Computed values

We ran r2SCAN on Sc6Mg2N [Fm-3m] and found that its wavenumber of the lowest-lying optical phonon at the Brillouin zone centre (negative if imaginary) is 68.36 cm^-1.

We ran HSE06 on ordered NaZn1.5Cd2.5PAs2 [Fmm2] and found that its computed E_g is 0.6 eV.